Simulation summary

Task: estimate the LDA result for Sr on the K site in orthorhombic K₂Ag₂TiSe₄ (C222) (1 in 8).
Answer: calculated widest gap near the Fermi level 1.191 eV and calculated gap between filled and empty levels 0.000 eV

Task: estimate the DD-PBE0 result for W on the Zr site in scheelite zirconium germanate (1 in 4) (remark: doubtful: the run may have ended in a false, metastable or unconverged electronic or spin state).
Answer: calculated widest gap near the Fermi level 2.642 eV, calculated gap between filled and empty levels 2.642 eV, net spin moment of the cell 2 μB and largest spin moment on one atom 1.234 μB